Calculated properties

When self-trapped holes (a peroxide at charge +2) in amorphous Ga2O3 is calculated with HSE06 (relaxed in HSE06) (remark: a learned potential made the glass; not checked against measurements, and a related check on crystals missed), the standard deviation over sites at the top of the valence band of the effective correlation energy U is 0.39 eV.